Calculated properties

PBE+D3(BJ) predicts that BaMg2 in P63/mmc (remark: doubtful: the cell isn't fully relaxed) has a density of states within about 0.4 eV of the Fermi level of 0.733 states/eV per atom.